DFT results

Q: What does CHGNet 0.3.0 (machine-learned potential) give for SrLaFeTiO6 (F-43m) (+1.5% uniaxial strain along [111], other dimensions held)?
A: The strain energy E_s is -1.248 meV atom⁻¹ and the uniaxial tensile stress (negative in compression) is 1.787 GPa.

Task: estimate the PET-MAD-S 1.6+D3(BJ) (machine-learned potential) result for Mo4S3Se4Te (Cm) (+1.6% uniaxial deformation along [010]).
Answer: strain energy E_s 2.652 meV atom⁻¹ and uniaxial tensile stress (negative in compression) 2.578 GPa

Q: What does optB88-vdW give for Li4AuCuSb2 (R3m) (+3% biaxial strain in the (0001) plane)?
A: The strain energy E_s is 11.68 meV atom⁻¹ and the mean in-plane stress σ_∥ (positive = tensile) is 3.399 GPa.

Task: estimate the DFT (PBEsol) result for Bi2O2Se (I4/mmm) (+3.6% isotropic strain within the (110) plane).
Answer: strain energy E_s 21.91 meV atom⁻¹ and mean in-plane stress σ_∥ (positive = tensile) 5.167 GPa

Task: estimate the r2SCAN meta-GGA result for Ti3Nb2N5 (Immm) (+2% biaxial strain in the (001) plane, other dimensions held) (remark: doubtful).
Answer: strain energy E_s 16.32 meV atom⁻¹

Q: What does GFN1-xTB (tight binding) give for the tungsten molybdenum sulfide WMoS4 (P-6m2) (-1% isotropic strain within the (0001) plane) (remark: doubtful: it relaxed to a cell whose proportions differ from the given one's by over 8%)?
A: The strain energy E_s is 2.340 meV atom⁻¹ and the mean in-plane stress σ_∥ (positive = tensile) is -2.212 GPa.

Task: estimate the PET-MAD-S 1.6 (machine-learned potential) result for the aluminum gallium phosphide AlGa3P4 (P-43m) (-1.2% isotropic strain within the (001) plane).
Answer: strain energy E_s 2.418 meV atom⁻¹ and mean in-plane stress σ_∥ (positive = tensile) -1.597 GPa

Q: What does AM05 give for hawleyite (CdS) (+2% uniaxial deformation along [111])?
A: The strain energy E_s is 2.191 meV atom⁻¹ and the uniaxial tensile stress (negative in compression) is 1.401 GPa.

Q: What does MACE-MPA-0 (machine-learned potential) give for Ti2W2Cu (Cm) (+1% uniaxial strain along [010])?
A: The strain energy E_s is 0.587 meV atom⁻¹ and the uniaxial tensile stress (negative in compression) is 1.227 GPa.

Q: What does MACE-MPA-0 (machine-learned potential) give for the iron cobalt boride FeCoB2 (Pmn2_1) (+1.5% isotropic strain within the (010) plane)?
A: The strain energy E_s is 4.910 meV atom⁻¹ and the mean in-plane stress σ_∥ (positive = tensile) is 6.658 GPa.

Task: estimate the MACE-MPA-0 (machine-learned potential) result for the Mn-Fe-Ni compound Mn2FeNi (P4/mmm) (-2.25% uniaxial deformation along [110]).
Answer: strain energy E_s 1.792 meV atom⁻¹ and uniaxial tensile stress (negative in compression) -1.886 GPa

Task: estimate the CHGNet 0.3.0+D3(BJ) (machine-learned potential) result for InAsO4 (P3121) (+0.8% biaxial strain in the (0001) plane).
Answer: strain energy E_s 0.563 meV atom⁻¹ and mean in-plane stress σ_∥ (positive = tensile) 0.684 GPa

Q: What does PET-OMat-S (machine-learned potential) give for LiCuZr4Sb6 (I-42m) (-2% uniaxial strain along [110])?
A: The strain energy E_s is 1.687 meV atom⁻¹ and the uniaxial tensile stress (negative in compression) is -1.187 GPa.

Q: What does PBE+D3(BJ) give for Bi3SbTe6 (R3m) (-1% isotropic strain within the (0001) plane)?
A: The strain energy E_s is 1.374 meV atom⁻¹ and the mean in-plane stress σ_∥ (positive = tensile) is -0.667 GPa.

Q: What does SevenNet-l3i5 (machine-learned potential) give for BaFe2O8P2 (P-1) (+0.8% uniaxial deformation along [010]) (remark: doubtful)?
A: The strain energy E_s is 0.260 meV atom⁻¹ and the uniaxial tensile stress (negative in compression) is 0.839 GPa.

Task: estimate the DFT (PBEsol) result for CsAlSiO4 (Pna21) (+1.2% shear strain between [010] and [001]).
Answer: strain energy E_s 0.315 meV atom⁻¹ and shearing stress 0.535 GPa

Q: What does DFT (PBEsol) give for Al2Ga2InN6Sc (Cm) (-0.5% isotropic strain within the (100) plane)?
A: The strain energy E_s is 0.596 meV atom⁻¹ and the mean in-plane stress σ_∥ (positive = tensile) is -1.453 GPa.

Task: estimate the PET-OMat-S (machine-learned potential) result for the zinc telluride ZnTe (+1% isotropic strain within the (110) plane).
Answer: strain energy E_s 1.473 meV atom⁻¹ and mean in-plane stress σ_∥ (positive = tensile) 0.771 GPa

Task: estimate the DFT (PBEsol) result for AsIn4P3 (R3m) (+1.12% [1-100]/[0001] shear strain).
Answer: strain energy E_s 0.278 meV atom⁻¹ and shearing stress 0.305 GPa

Task: estimate the DFT (PBE) result for Si2N2O (Cmc21) (-1% uniaxial strain along [001]).
Answer: strain energy E_s 1.231 meV atom⁻¹ and uniaxial tensile stress (negative in compression) -3.031 GPa

Task: estimate the DFT-LDA result for GeSnTe2 (R-3m) (+1.6% isotropic strain within the (0001) plane).
Answer: strain energy E_s 4.016 meV atom⁻¹ and mean in-plane stress σ_∥ (positive = tensile) 1.403 GPa

Q: What does PET-OMat-S (machine-learned potential) give for a freestanding sheet of tin selenide SnSe2 (uniaxial ΔL/L_0 = +1.2% along the in-plane direction orthogonal to a shortest lattice vector)?
A: The strain energy E_s is 1.005 meV atom⁻¹ and the 2D uniaxial stress σ (positive in tension) is 0.610 N/m.

Task: estimate the DFT (PBE) result for S3Se2Zn5 (R3m) (-1% uniaxial deformation along [1-100]).
Answer: strain energy E_s 0.589 meV atom⁻¹ and uniaxial tensile stress (negative in compression) -0.814 GPa

Q: What does DFT (PBEsol) give for the molybdenum tin sulfide Mo6SnS8 (R-3) (-0.8% uniaxial deformation along [0001])?
A: The strain energy E_s is 0.692 meV atom⁻¹ and the uniaxial tensile stress (negative in compression) is -1.467 GPa.

Q: What does PET-OMAD-S (machine-learned potential) give for Ge3PbSi2 (C222) (-1.5% isotropic strain within the (010) plane)?
A: The strain energy E_s is 3.024 meV atom⁻¹ and the mean in-plane stress σ_∥ (positive = tensile) is -1.377 GPa.

Q: What does PET-MAD-S 1.6 (machine-learned potential) give for CN2Nb3 (P-3m1) (+1.2% isotropic strain within the (0001) plane)?
A: The strain energy E_s is 2.036 meV atom⁻¹ and the mean in-plane stress σ_∥ (positive = tensile) is 2.523 GPa.

Q: What does PW91 give for ZnSiO3 (C2/m) (-2.25% uniaxial strain along [010], other dimensions held)?
A: The strain energy E_s is 5.644 meV atom⁻¹ and the uniaxial tensile stress (negative in compression) is -8.194 GPa.

Q: What does GFN1-xTB (tight binding) give for w-BN (P63mc) (+0.75% biaxial strain in the (0001) plane)?
A: The strain energy E_s is 2.163 meV atom⁻¹ and the mean in-plane stress σ_∥ (positive = tensile) is 7.692 GPa.

Task: estimate the DFT (PBEsol) result for Cd3Se2Te (P3m1) (+1.2% [1-100]/[11-20] shear strain).
Answer: strain energy E_s 0.183 meV atom⁻¹ and shearing stress 0.178 GPa

Task: estimate the SevenNet-0 (machine-learned potential) result for cubic O3SrV (-2.4% isotropic strain within the (110) plane).
Answer: strain energy E_s 7.947 meV atom⁻¹ and mean in-plane stress σ_∥ (positive = tensile) -4.937 GPa

Task: estimate the DFT (PBEsol) result for Ag2MgS4Si (I-4) (+4.5% isotropic strain within the (001) plane).
Answer: strain energy E_s 13.62 meV atom⁻¹ and mean in-plane stress σ_∥ (positive = tensile) 2.233 GPa

Task: estimate the PET-MAD-S 1.6 (machine-learned potential) result for GeO4Ti (Cmmm) (-1% isotropic strain within the (100) plane).
Answer: strain energy E_s 3.867 meV atom⁻¹ and mean in-plane stress σ_∥ (positive = tensile) -6.321 GPa